Relaxed structures from a DFT study of V on Al's site at the 1/2⟨110⟩ 60° dislocation in Al (Fm-3m)

They can include metastable forms and reference structures, such as a clean host or a free molecule. Learned potentials proposed many of the starting structures, and made any amorphous part.

The defect in the dipole's cell (Al629V), relaxed in PBEsol with the first 420 atoms held:
630
Lattice="43.3893 0 -0.7098 1.2841 27.7781 0.7352 0 0 8.5178" pbc="T T T"
Al 42.283 10.453 -0.291
Al 39.009 12.646 -0.262
Al 27.617 3.15 -0.191
Al 22.583 3.271 -0.233
Al 24.313 5.518 -0.17
Al 40.767 8.048 -0.192
Al 37.442 10.248 -0.186
Al 36.067 0.99 -0.058
Al 32.639 3.179 -0.118
Al 37.671 3.33 -0.068
Al 29.294 5.449 -0.14
Al 34.268 5.519 -0.109
Al 39.254 5.678 -0.104
Al 26.018 7.792 -0.125
Al 30.944 7.769 -0.119
Al 21.109 7.94 -0.125
Al 35.867 7.873 -0.133
Al 41.154 1.187 -0.003
Al 42.734 3.523 -0.03
Al 2.209 8.272 0.344
Al 3.698 10.674 0.251
Al 0.896 5.864 0.652
Al 2.873 1.386 0.794
Al 4.491 3.717 0.83
Al 39.265 24.295 0.781
Al 44.328 24.488 0.819
Al 40.845 26.63 0.753
Al 41.233 19.77 0.943
Al 42.745 22.14 0.854
Al 8.019 1.49 0.991
Al 42.991 15.171 1.014
Al 39.718 17.365 1.043
Al 18.273 1.177 1.109
Al 13.153 1.408 1.09
Al 9.747 3.768 1.118
Al 6.125 5.994 1.135
Al 41.42 12.756 1.096
Al 38.171 14.949 1.142
Al 25.104 3.194 1.203
Al 20.053 3.373 1.179
Al 14.944 3.61 1.175
Al 21.814 5.596 1.242
Al 43.195 8.152 1.166
Al 39.868 10.345 1.187
Al 36.594 12.546 1.214
Al 33.527 0.907 1.316
Al 30.129 3.143 1.265
Al 35.153 3.246 1.332
Al 26.805 5.466 1.262
Al 31.78 5.468 1.298
Al 36.758 5.592 1.316
Al 16.768 5.804 1.251
Al 41.759 5.77 1.322
Al 11.492 6.012 1.274
Al 28.48 7.762 1.299
Al 33.406 7.808 1.298
Al 23.559 7.853 1.292
Al 18.676 8.045 1.302
Al 38.322 7.954 1.264
Al 13.914 8.303 1.338
Al 35.008 10.167 1.269
Al 38.609 1.086 1.392
Al 40.196 3.424 1.367
Al 9.278 8.399 1.398
Al 15.6 10.571 1.396
Al 17.28 12.84 1.433
Al 10.841 10.766 1.463
Al 12.485 13.056 1.479
Al 14.131 15.335 1.505
Al 9.285 15.421 1.545
Al 2.543 26.828 1.519
Al 4.59 8.361 1.597
Al 6.091 10.733 1.584
Al 7.673 13.087 1.55
Al 4.438 15.35 1.617
Al 1.169 17.57 1.647
Al 6.042 17.709 1.586
Al 10.927 17.733 1.557
Al 2.744 19.945 1.594
Al 12.593 20.028 1.586
Al 7.667 20.05 1.58
Al 4.342 22.299 1.57
Al 14.298 22.302 1.631
Al 9.317 22.37 1.6
Al 5.97 24.639 1.578
Al 7.621 26.969 1.622
Al 2.851 12.971 1.67
Al 16.026 24.549 1.694
Al 10.992 24.67 1.651
Al 12.698 26.944 1.728
Al 1.298 10.569 1.763
Al 17.784 26.762 1.766
Al 1.9 3.621 2.147
Al 38.295 26.529 2.14
Al 0.314 1.288 2.159
Al 3.465 5.945 2.217
Al 41.802 24.394 2.223
Al 43.389 26.731 2.198
Al 5.437 1.463 2.298
Al 43.678 19.864 2.326
Al 40.24 22.048 2.268
Al 7.12 3.751 2.441
Al 43.83 12.869 2.449
Al 42.132 17.473 2.403
Al 38.805 19.665 2.425
Al 15.714 1.298 2.523
Al 10.59 1.477 2.476
Al 42.283 10.453 2.548
Al 40.58 15.061 2.495
Al 27.617 3.15 2.649
Al 22.583 3.271 2.606
Al 17.508 3.488 2.596
Al 12.357 3.721 2.583
Al 40.767 8.048 2.648
Al 39.009 12.646 2.577
Al 32.639 3.179 2.722
Al 29.294 5.449 2.7
Al 24.312 5.518 2.669
Al 34.268 5.519 2.73
Al 19.304 5.694 2.663
Al 39.254 5.678 2.736
Al 14.176 5.92 2.684
Al 8.78 6.023 2.666
Al 26.018 7.792 2.714
Al 30.943 7.769 2.72
Al 21.109 7.94 2.714
Al 35.867 7.873 2.706
Al 16.274 8.166 2.736
Al 37.442 10.248 2.653
Al 36.067 0.99 2.781
Al 41.154 1.187 2.837
Al 37.671 3.33 2.771
Al 42.734 3.523 2.809
Al 11.592 8.408 2.785
Al 17.988 10.436 2.791
Al 13.221 10.698 2.846
Al 6.946 8.365 2.88
Al 8.466 10.761 2.934
Al 14.886 12.964 2.875
Al 10.078 13.096 2.929
Al 11.711 15.399 2.942
Al 5.264 13.044 3.023
Al 6.861 15.402 2.995
Al 3.602 17.651 3.031
Al 8.484 17.739 2.988
Al 13.367 17.689 2.969
Al 5.204 20.01 3.003
Al 15.051 19.967 3.008
Al 10.131 20.057 3.002
Al 1.852 22.226 2.984
Al 6.83 22.35 3.002
Al 11.806 22.353 3.037
Al 3.457 24.572 2.968
Al 8.481 24.676 3.034
Al 5.082 26.911 2.983
Al 3.698 10.674 3.091
Al 2.017 15.271 3.087
Al 13.506 24.626 3.097
Al 10.161 26.978 3.105
Al 2.209 8.272 3.184
Al 15.237 26.868 3.173
Al 0.896 5.864 3.491
Al 2.873 1.386 3.633
Al 39.265 24.295 3.62
Al 40.845 26.63 3.592
Al 4.491 3.717 3.669
Al 42.745 22.14 3.694
Al 44.328 24.488 3.658
Al 8.019 1.49 3.83
Al 41.233 19.77 3.782
Al 18.273 1.177 3.948
Al 13.153 1.408 3.929
Al 41.42 12.756 3.935
Al 42.991 15.171 3.853
Al 39.718 17.365 3.882
Al 25.104 3.194 4.042
Al 20.053 3.373 4.018
Al 14.944 3.61 4.014
Al 9.747 3.768 3.958
Al 6.125 5.994 3.974
Al 43.195 8.152 4.005
Al 39.868 10.345 4.027
Al 38.171 14.949 3.981
Al 30.129 3.143 4.105
Al 26.805 5.466 4.102
Al 31.78 5.468 4.137
Al 21.814 5.596 4.082
Al 16.768 5.804 4.09
Al 11.492 6.012 4.114
Al 28.48 7.762 4.138
Al 33.406 7.808 4.137
Al 23.559 7.853 4.131
Al 18.676 8.045 4.142
Al 38.322 7.954 4.104
Al 35.008 10.167 4.108
Al 36.594 12.546 4.053
Al 33.527 0.907 4.155
Al 38.609 1.086 4.231
Al 35.153 3.246 4.171
Al 40.196 3.424 4.206
Al 36.758 5.592 4.155
Al 41.759 5.77 4.161
Al 13.914 8.303 4.177
Al 9.278 8.399 4.238
Al 15.6 10.571 4.235
Al 10.841 10.766 4.302
Al 17.28 12.84 4.272
Al 12.485 13.056 4.318
Al 14.131 15.335 4.344
Al 4.59 8.361 4.436
Al 6.091 10.733 4.423
Al 7.673 13.087 4.389
Al 9.285 15.421 4.384
Al 6.042 17.709 4.425
Al 10.927 17.733 4.397
Al 2.744 19.945 4.433
Al 12.593 20.028 4.425
Al 7.667 20.05 4.419
Al 4.342 22.299 4.409
Al 9.317 22.37 4.44
Al 5.97 24.639 4.417
Al 2.543 26.828 4.358
Al 2.851 12.971 4.509
Al 4.438 15.35 4.456
Al 1.169 17.57 4.487
Al 14.298 22.302 4.47
Al 16.026 24.549 4.533
Al 10.992 24.67 4.49
Al 7.621 26.969 4.461
Al 1.298 10.569 4.602
Al 17.784 26.762 4.605
Al 12.698 26.944 4.567
Al 0.314 1.288 4.998
Al 1.9 3.621 4.986
Al 38.295 26.529 4.98
Al 43.389 26.731 5.037
Al 5.437 1.463 5.137
Al 3.465 5.945 5.056
Al 40.24 22.048 5.107
Al 41.802 24.394 5.062
Al 42.132 17.473 5.243
Al 43.678 19.864 5.165
Al 10.59 1.477 5.316
Al 7.12 3.751 5.281
Al 43.83 12.869 5.289
Al 40.58 15.061 5.334
Al 38.805 19.665 5.265
Al 15.714 1.298 5.362
Al 22.583 3.271 5.445
Al 17.508 3.488 5.436
Al 12.357 3.721 5.422
Al 42.283 10.453 5.387
Al 39.009 12.646 5.417
Al 27.617 3.15 5.488
Al 29.294 5.449 5.539
Al 24.312 5.518 5.508
Al 19.304 5.694 5.502
Al 14.176 5.92 5.523
Al 8.78 6.023 5.506
Al 35.867 7.873 5.545
Al 40.767 8.048 5.487
Al 37.442 10.248 5.493
Al 36.067 0.99 5.62
Al 32.639 3.179 5.561
Al 37.671 3.33 5.61
Al 42.734 3.523 5.648
Al 34.268 5.519 5.57
Al 39.254 5.678 5.575
Al 26.018 7.792 5.553
Al 30.944 7.769 5.56
Al 21.109 7.94 5.553
Al 16.274 8.166 5.576
Al 11.592 8.408 5.624
Al 17.988 10.436 5.63
Al 41.154 1.187 5.676
Al 6.946 8.365 5.72
Al 13.221 10.698 5.685
Al 14.886 12.964 5.714
Al 8.466 10.761 5.773
Al 10.078 13.096 5.768
Al 6.861 15.402 5.835
Al 11.711 15.399 5.781
Al 8.484 17.739 5.827
Al 13.367 17.689 5.809
Al 5.204 20.01 5.842
Al 15.051 19.967 5.847
Al 10.131 20.057 5.841
Al 1.852 22.226 5.823
Al 6.83 22.35 5.841
Al 3.457 24.572 5.807
Al 5.082 26.911 5.823
Al 3.698 10.674 5.93
Al 5.264 13.044 5.863
Al 2.017 15.271 5.926
Al 3.602 17.651 5.871
Al 11.806 22.353 5.877
Al 13.506 24.626 5.936
Al 8.481 24.676 5.873
Al 10.161 26.978 5.945
Al 2.209 8.272 6.023
Al 15.237 26.868 6.012
Al 0.896 5.864 6.33
Al 40.845 26.63 6.432
Al 2.873 1.386 6.472
Al 4.491 3.717 6.508
Al 42.745 22.14 6.533
Al 39.265 24.295 6.459
Al 44.328 24.488 6.497
Al 41.233 19.77 6.622
Al 8.019 1.49 6.669
Al 42.991 15.171 6.692
Al 39.718 17.365 6.722
Al 18.273 1.177 6.787
Al 13.153 1.408 6.769
Al 9.747 3.768 6.797
Al 6.125 5.994 6.814
Al 43.195 8.152 6.845
Al 41.42 12.756 6.775
Al 38.171 14.949 6.82
Al 30.129 3.143 6.944
Al 25.104 3.194 6.882
Al 20.053 3.373 6.858
Al 14.944 3.61 6.853
Al 26.805 5.466 6.941
Al 21.814 5.596 6.921
Al 16.768 5.804 6.929
Al 38.322 7.954 6.943
Al 35.008 10.167 6.948
Al 39.868 10.345 6.866
Al 36.594 12.546 6.893
Al 33.527 0.907 6.995
Al 35.153 3.246 7.01
Al 40.196 3.424 7.046
Al 31.78 5.468 6.976
Al 36.758 5.592 6.995
Al 41.759 5.77 7
Al 11.493 6.012 6.953
Al 28.48 7.762 6.977
Al 33.406 7.808 6.976
Al 23.559 7.853 6.971
Al 18.676 8.045 6.981
Al 13.914 8.303 7.016
Al 38.609 1.086 7.071
Al 9.278 8.399 7.077
Al 15.6 10.571 7.074
Al 10.841 10.766 7.142
Al 17.28 12.84 7.112
Al 7.673 13.087 7.228
Al 12.485 13.056 7.157
Al 14.131 15.335 7.183
Al 9.285 15.421 7.223
Al 10.927 17.733 7.236
Al 4.342 22.299 7.248
Al 2.543 26.828 7.197
Al 4.59 8.361 7.275
Al 6.091 10.733 7.262
Al 2.851 12.971 7.348
Al 4.438 15.35 7.295
Al 1.169 17.57 7.326
Al 6.042 17.709 7.265
Al 2.744 19.945 7.273
Al 12.593 20.028 7.264
Al 7.667 20.05 7.258
Al 14.298 22.302 7.31
Al 9.317 22.37 7.279
Al 5.97 24.639 7.256
Al 10.992 24.67 7.33
Al 7.621 26.969 7.301
Al 1.298 10.569 7.442
Al 16.026 24.549 7.372
Al 17.784 26.762 7.445
Al 12.698 26.944 7.406
Al 0.314 1.288 7.838
Al 1.9 3.621 7.826
Al 38.295 26.529 7.819
Al 3.465 5.945 7.895
Al 40.24 22.048 7.947
Al 41.802 24.394 7.901
Al 43.389 26.731 7.876
Al 5.437 1.463 7.977
Al 43.678 19.864 8.005
Al 7.12 3.751 8.12
Al 43.83 12.869 8.128
Al 42.132 17.473 8.082
Al 38.805 19.665 8.104
Al 15.714 1.298 8.202
Al 10.59 1.477 8.155
Al 40.58 15.061 8.174
Al 17.508 3.488 8.275
Al 12.357 3.721 8.262
Al 19.304 5.694 8.341
Al 8.78 6.023 8.345
Al 14.176 5.92 8.362
Al 16.274 8.166 8.415
Al 11.592 8.408 8.464
Al 17.988 10.436 8.47
Al 13.221 10.698 8.524
Al 6.946 8.365 8.559
Al 8.466 10.761 8.613
Al 14.886 12.964 8.553
Al 10.078 13.096 8.607
Al 11.711 15.399 8.621
Al 13.367 17.689 8.648
Al 3.457 24.572 8.647
Al 5.264 13.044 8.702
Al 6.861 15.402 8.674
Al 3.602 17.651 8.71
Al 8.484 17.739 8.667
Al 5.204 20.01 8.681
Al 15.051 19.967 8.687
Al 10.131 20.057 8.68
Al 1.852 22.226 8.663
Al 6.83 22.35 8.681
Al 11.806 22.353 8.716
Al 8.481 24.676 8.713
Al 5.082 26.911 8.662
Al 2.017 15.271 8.766
Al 13.506 24.626 8.776
Al 10.161 26.978 8.784
Al 15.237 26.868 8.852
Al 25.913 0.868 -0.268
Al 20.832 1.056 -0.305
Al 30.981 0.846 -0.158
Al 34.175 12.467 -0.155
Al 27.684 10.09 -0.098
Al 32.568 10.11 -0.124
Al 22.815 10.214 -0.08
Al 29.321 12.406 -0.083
Al 30.95 14.727 -0.089
Al 24.489 12.493 -0.044
Al 26.131 14.808 -0.016
Al 28.851 24.009 0.319
Al 23.664 24.207 0.286
Al 32.512 21.827 0.372
Al 25.467 26.39 0.37
Al 30.581 26.318 0.473
Al 34.121 24.107 0.646
Al 35.739 26.434 0.669
Al 37.715 21.954 0.814
Al 23.38 0.944 1.128
Al 36.396 19.549 1.11
Al 28.444 0.835 1.197
Al 34.908 17.148 1.212
Al 25.246 10.131 1.332
Al 30.125 10.084 1.312
Al 31.745 12.421 1.309
Al 33.351 14.774 1.278
Al 20.392 10.314 1.354
Al 26.903 12.426 1.356
Al 22.071 12.584 1.392
Al 28.532 14.739 1.366
Al 23.717 14.843 1.43
Al 30.121 17.073 1.358
Al 27.011 19.35 1.431
Al 31.619 19.452 1.409
Al 18.941 15.118 1.468
Al 25.371 17.089 1.475
Al 20.629 17.396 1.51
Al 15.803 17.612 1.541
Al 22.369 19.665 1.56
Al 17.507 19.884 1.586
Al 29.843 21.787 1.626
Al 24.419 21.882 1.603
Al 19.307 22.128 1.635
Al 26.264 24.048 1.716
Al 21.104 24.335 1.703
Al 28.016 26.326 1.815
Al 22.904 26.518 1.773
Al 31.493 24.061 1.873
Al 33.171 26.356 2.013
Al 35.146 21.871 2.097
Al 36.711 24.198 2.155
Al 20.83 1.058 2.534
Al 37.313 17.25 2.535
Al 25.915 0.868 2.572
Al 35.761 14.849 2.629
Al 30.984 0.848 2.682
Al 27.684 10.093 2.745
Al 32.568 10.109 2.715
Al 34.172 12.469 2.683
Al 30.932 14.746 2.75
Al 32.499 17.092 2.711
Al 33.997 19.457 2.694
Al 22.813 10.21 2.76
Al 29.322 12.411 2.757
Al 24.483 12.483 2.798
Al 19.674 12.712 2.834
Al 26.127 14.751 2.829
Al 21.329 14.985 2.872
Al 16.544 15.235 2.908
Al 27.745 17.074 2.853
Al 23.002 17.247 2.91
Al 18.224 17.51 2.949
Al 29.269 19.433 2.907
Al 24.747 19.496 2.948
Al 19.951 19.78 2.997
Al 27.139 21.724 2.993
Al 21.843 22.016 3.047
Al 16.793 22.225 3.058
Al 23.682 24.2 3.121
Al 18.559 24.447 3.12
Al 32.486 21.817 3.206
Al 28.855 24.03 3.158
Al 25.47 26.389 3.211
Al 20.342 26.644 3.188
Al 30.581 26.315 3.313
Al 34.122 24.1 3.485
Al 35.737 26.432 3.508
Al 37.716 21.953 3.653
Al 36.394 19.546 3.947
Al 28.444 0.834 4.037
Al 23.38 0.945 3.969
Al 34.906 17.148 4.044
Al 31.747 12.42 4.143
Al 33.346 14.776 4.115
Al 25.246 10.13 4.173
Al 30.125 10.083 4.153
Al 20.392 10.316 4.193
Al 26.903 12.42 4.204
Al 22.071 12.587 4.238
Al 28.535 14.733 4.216
Al 30.111 17.08 4.224
Al 23.718 14.844 4.271
Al 18.941 15.118 4.312
Al 25.374 17.096 4.287
Al 31.62 19.447 4.255
Al 20.631 17.396 4.354
Al 15.801 17.612 4.381
Al 26.998 19.384 4.426
Al 22.374 19.666 4.406
Al 17.506 19.884 4.425
Al 24.413 21.883 4.438
Al 29.843 21.791 4.455
Al 19.308 22.129 4.476
Al 21.102 24.338 4.54
Al 26.264 24.031 4.561
Al 22.904 26.517 4.612
Al 31.488 24.054 4.717
Al 28.013 26.315 4.66
Al 33.171 26.353 4.85
Al 35.152 21.87 4.932
Al 36.711 24.197 4.994
Al 25.913 0.863 5.413
Al 20.832 1.057 5.373
Al 37.31 17.251 5.373
Al 30.981 0.844 5.52
Al 34.174 12.467 5.522
Al 35.763 14.848 5.469
Al 32.522 17.078 5.543
Al 34.001 19.455 5.529
Al 27.685 10.087 5.586
Al 32.569 10.109 5.553
Al 22.817 10.214 5.6
Al 29.323 12.401 5.6
Al 24.489 12.49 5.642
Al 30.947 14.727 5.588
Al 19.673 12.713 5.673
Al 26.134 14.802 5.67
Al 21.335 14.99 5.716
Al 16.541 15.235 5.747
Al 27.758 17.124 5.733
Al 23.029 17.263 5.746
Al 18.225 17.511 5.789
Al 24.746 19.535 5.829
Al 29.275 19.469 5.796
Al 19.952 19.78 5.834
Al 27.136 21.707 5.872
Al 21.835 22.029 5.889
Al 16.797 22.224 5.897
Al 32.539 21.833 6.049
Al 28.843 23.999 6.003
Al 23.667 24.203 5.962
Al 18.554 24.453 5.959
Al 25.47 26.383 6.046
Al 20.337 26.647 6.027
Al 30.58 26.312 6.15
Al 34.137 24.111 6.322
Al 35.742 26.437 6.348
Al 37.714 21.954 6.492
Al 23.381 0.943 6.807
Al 36.392 19.549 6.786
Al 28.443 0.834 6.876
Al 34.911 17.144 6.886
Al 25.249 10.133 7.01
Al 30.128 10.08 6.992
Al 20.392 10.317 7.032
Al 26.904 12.449 7.039
Al 31.75 12.417 6.986
Al 33.359 14.768 6.955
Al 30.169 17.047 7.038
Al 22.075 12.594 7.075
Al 28.54 14.757 7.053
Al 23.733 14.869 7.109
Al 18.942 15.121 7.149
Al 25.406 17.195 7.143
Al 31.649 19.449 7.087
Al 20.64 17.398 7.19
Al 15.801 17.611 7.22
V 27.01 19.388 7.19
Al 22.357 19.679 7.244
Al 17.506 19.882 7.265
Al 29.904 21.805 7.311
Al 24.468 21.889 7.289
Al 19.3 22.132 7.315
Al 26.26 24.062 7.398
Al 21.098 24.339 7.382
Al 28.022 26.312 7.497
Al 22.899 26.522 7.451
Al 31.518 24.074 7.558
Al 33.178 26.36 7.688
Al 35.149 21.872 7.774
Al 36.707 24.197 7.834
Al 37.31 17.251 8.213
Al 35.764 14.848 8.31
Al 32.527 17.076 8.392
Al 34.002 19.457 8.376
Al 19.673 12.713 8.512
Al 21.334 14.989 8.545
Al 27.762 17.114 8.487
Al 29.285 19.437 8.531
Al 16.54 15.236 8.586
Al 23.024 17.261 8.589
Al 18.225 17.511 8.625
Al 24.747 19.512 8.603
Al 27.131 21.706 8.647
Al 19.95 19.781 8.676
Al 21.834 22.025 8.729
Al 16.796 22.224 8.737
Al 18.555 24.451 8.798
Al 20.336 26.646 8.868
